First-principles data

formula, space group, case, method, calculated largest energy gap near the Fermi level [eV], calculated highest occupied to lowest unoccupied eigenvalue gap [eV], experimental value
AsGaIn₂P₂, Cm, "neutral antisite phosphorus on the arsenic sublattice, supercell of 36 atoms", RS-DDH, 1.102, 1.102, -
MgC₂ (magnesium acetylide), P4₂/mnm, "zirconium-on-magnesium substitution, on 1 of 16 sublattice sites", evGW0@r²SCAN, 2.499, 1.473, -
Ti5Pt5Ge2Si3, Imm2, -, hybrid DFT (HSE06), 1.671, 1.671, -
In3Ga4P5As2, Cm, -, hybrid DFT (HSE06), 1.085, 1.085, -
zinc-blende beryllium selenide, -, "iodine-on-selenium substitution, on 1 of 27 sublattice sites", mBJ, 3.545, 0.000, "undoped BeSe (adamantine, F-43m): band gap 4.3 eV (300 K)"
spinel mercury chromite, -, "zinc-on-mercury substitution, on 1 of 4 sublattice sites", DFT (r2SCAN), 0.953, 0.953, -
thallium lead hafnium selenide (Tl₂PbHfSe₄), C2/c, -, TM, 0.611, 0.611, -
wolframite-type scandium tantalate, -, "rhenium-on-tantalum substitution, on 1 of 4 sublattice sites", DFT (PBEsol), 2.217, 0.161, -